| Crystal | Space group | Case | Method | Remark | Formation energy from the elements [eV/atom] |
|---|---|---|---|---|---|
| RuPS | P2₁/c, no. 14 | - | DFT-PBEsol | - | -0.69 |
| La₂FeRuAl₆ | P4/mmm, no. 123 | (1+1) SL | MACE-MPA-0 (machine-learned potential) | - | -0.46 |
| VCrW₆ | Pmmm, no. 47 | (1+1) SL | rSCAN | doubtful: it includes the strain energy of another functional's geometry | 0.02 |
| SrCuP | P6̄m2, no. 187 | - | DFT-r2SCAN | - | -0.94 |